We ran HSE06@PBE on the point defect C(N) (next to 3 Si) in Hf3Si3N8 (R3, #146) (on 1 of 16 sublattice sites) and found that its theoretical energy gap between occupied and unoccupied states is 2.098 eV, its net spin magnetization integrated over the cell is 1 Bohr magnetons and its maximum local spin moment is 0.224 Bohr magnetons.
We ran PBEsol on the neutral point defect Mn(Se) in MnSeO4 (Cmcm, #63) (periodic cell with 36 atoms) (remark: not the ground state) and found that its theoretical energy gap between occupied and unoccupied states is 0.021 eV.
We ran r2SCAN on Zn substituting for In (site 3 of 4) in In4GaAs2Sb3 (Cm) (1 in 12) and found that its theoretical energy gap between occupied and unoccupied states is 0.000 eV.
We ran PBE+D3 on the point defect Si(Sb) (next to 3 Ga and 1 In) in GaInSb2 (P3m1, #156) (25% Si substitution) and found that its theoretical energy gap between occupied and unoccupied states is 0.000 eV.